SnTl2GeP4 (space group Fmm2) by DFT (r2SCAN) -> density 5.982 g/cm³, mean distance to the nearest neighbour 2.456 Å, lattice constant a 8.017 Å, lattice constant b 9.434 Å, lattice constant c 10.63 Å, mean distance from the Tl site to its 4 nearest neighbours 2.653 Å
MgSn3 (space group Pm-3m) by DFT (PBEsol) -> density 6.349 g/cm³, mean distance to the nearest neighbour 3.277 Å, lattice constant a 4.634 Å, mean distance from the Mg site to its 12 nearest neighbours 3.277 Å
AlSF (space group P21/m) by r²SCAN+D3(BJ) -> density 2.311 g/cm³, mean distance to the nearest neighbour 1.859 Å, lattice constant a 4.933 Å, lattice constant b 3.609 Å, lattice constant c 6.405 Å, β of the conventional cell 100.5 °
Pt2NbGe2 (space group I4/mmm) by DFT (r2SCAN) -> density 12.56 g/cm³, mean distance to the nearest neighbour 2.541 Å, lattice constant a 3.908 Å, lattice constant c 10.88 Å, mean distance from the Pt site to its 4 nearest neighbours 2.486 Å
Pt3AuAs8 (space group R-3) by DFT (r2SCAN) -> density 10.26 g/cm³, mean distance to the nearest neighbour 2.466 Å, lattice constant a 8.566 Å, lattice constant c 10.56 Å, mean distance from the As site to its 4 nearest neighbours 2.510 Å
SrPbMgH6 (space group P3m1) by hybrid DFT (HSE06) -> density 4.833 g/cm³, mean distance to the nearest neighbour 2.048 Å, lattice constant a 5.560 Å, lattice constant c 4.173 Å, mean distance from the Pb site to its 12 nearest neighbours 2.749 Å
Ta4CrFe3 (space group I4/mmm), ordering with I4/mmm symmetry, 42% of pairs unlike by DFT (PBEsol) -> density 14.06 g/cm³, mean distance to the nearest neighbour 2.620 Å, lattice constant a 4.282 Å, lattice constant c 24.30 Å
Be2Cd3Se4Te (space group Imm2) by hybrid DFT (HSE06) -> density 5.330 g/cm³, mean distance to the nearest neighbour 2.491 Å, lattice constant a 4.043 Å, lattice constant b 4.079 Å, lattice constant c 30.18 Å, mean distance from the Be site to its 4 nearest neighbours 2.363 Å
CdS2O7 (space group P-1) by DFT (PBEsol) -> density 3.055 g/cm³, mean distance to the nearest neighbour 1.551 Å, lattice constant a 5.184 Å, lattice constant b 7.134 Å, lattice constant c 8.842 Å, mean distance from the Cd site to its 6 nearest neighbours 2.266 Å
Ta3Si4Ge2 (space group C2) by DFT (r2SCAN) -> density 9.873 g/cm³, mean distance to the nearest neighbour 2.581 Å, lattice constant a 4.845 Å, lattice constant b 8.394 Å, lattice constant c 6.620 Å, β of the conventional cell 90.09 °
Cu2Ag (space group I4/mmm) by DFT (r2SCAN) -> density 9.661 g/cm³, mean distance to the nearest neighbour 2.555 Å, lattice constant a 2.772 Å, lattice constant c 10.51 Å, shortest distance from Ag to another atom 2.709 Å
In5Al3P4Sb4 (space group R3m) by DFT (r2SCAN) -> density 4.667 g/cm³, mean distance to the nearest neighbour 2.560 Å, lattice constant a 4.299 Å, lattice constant c 84.43 Å, mean distance from the P site to its 4 nearest neighbours 2.562 Å
MoCu3RuNi3 (space group Amm2) by DFT (r2SCAN) -> density 9.710 g/cm³, mean distance to the nearest neighbour 2.514 Å, lattice constant a 8.398 Å, lattice constant b 5.155 Å, lattice constant c 8.907 Å
Co3Ti2Si (space group P-3m1) by DFT (PBEsol) -> density 7.001 g/cm³, mean distance to the nearest neighbour 2.464 Å, lattice constant a 4.056 Å, lattice constant c 5.004 Å, mean distance from the Ti site to its 14 nearest neighbours 2.665 Å
HfGeSi2O8 (space group Pm) by DFT (r2SCAN) -> density 6.483 g/cm³, mean distance to the nearest neighbour 1.832 Å, lattice constant a 4.375 Å, lattice constant b 2.864 Å, lattice constant c 8.896 Å, β of the conventional cell 90.05 °
La4WSe2S (space group Fmmm) by DFT (r2SCAN) -> density 6.871 g/cm³, mean distance to the nearest neighbour 2.969 Å, lattice constant a 8.307 Å, lattice constant b 11.99 Å, lattice constant c 18.05 Å, mean distance from the W site to its 6 nearest neighbours 2.968 Å